DFT results

r2SCAN predicts that Ti2AlN in No. 160 has a heat of formation of -1.27 eV/atom.
HSE06 predicts that Hf2N2Te in No. 71 has a heat of formation of -1.63 eV/atom.
HSE06 gives IrRh3 in No. 221 (remark: doubtful: it includes the strain energy of another functional's geometry) a heat of formation of 0.00 eV/atom.
HSE06 predicts that SrMgAg in No. 129 has a heat of formation of -0.21 eV/atom.
r²SCAN+SOC gives HfV2C2 in No. 71 a heat of formation of -0.79 eV/atom.
r²SCAN+SOC predicts that Cu5Ge in No. 12 has a heat of formation of 0.02 eV/atom.
PBEsol predicts that Ru2Ni in I4/mmm has a heat of formation of 0.13 eV/atom.
rSCAN predicts that ZrAuAl in No. 216 has a heat of formation of -0.65 eV/atom.
AM05 gives Ga2AlBAs4 in No. 160 a heat of formation of -0.12 eV/atom.
optB86b-vdW predicts that Ba4SnSiSe8 in Pm (remark: doubtful: it includes the strain energy of another functional's geometry) has a heat of formation of -1.45 eV/atom.
PET-OMat-S (machine-learned potential) gives K3AgBr3I in Cm a heat of formation of -1.44 eV/atom.
PBEsol gives TaMoIrPt in No. 47 a heat of formation of -0.53 eV/atom.
r2SCAN predicts that V6AlGe in Amm2 has a heat of formation of -0.26 eV/atom.
MS1 gives InCu4Sn in No. 216 a heat of formation of -0.01 eV/atom.
SOGGA predicts that SnPb5S2Se4 in C2/m has a heat of formation of -0.50 eV/atom.
PBEsol gives Ba3Sr2CaSi2Cl4 in No. 5 (remark: doubtful: it relaxed to a cell whose proportions differ from the given one's by over 8%) a heat of formation of -1.46 eV/atom.
r²SCAN+D3(BJ)-ATM gives Zr3S5Te in No. 156 a heat of formation of -1.73 eV/atom.
HSE06 gives SrTeF6 in No. 12 a heat of formation of -2.80 eV/atom.
HSE06 predicts that CsGaSe2 in C2/c (remark: doubtful: it includes the strain energy of another functional's geometry) has a heat of formation of -1.12 eV/atom.
r2SCAN gives K2Li2TiS4 in No. 21 a heat of formation of -1.60 eV/atom.
BEEF-vdW predicts that In3GaN2SbAs in No. 8 has a heat of formation of 0.10 eV/atom.
PBEsol predicts that CsScTe2 in No. 166 has a heat of formation of -1.25 eV/atom.
r2SCAN gives Mg2ZnO3 in No. 63 a heat of formation of -2.55 eV/atom.
Experimentally, GeO2 (P42/mnm) has a formation enthalpy of -580.2 kJ/mol (crII, 298.15 K). r2SCAN gives rutile germanium oxide a heat of formation of -1.82 eV/atom.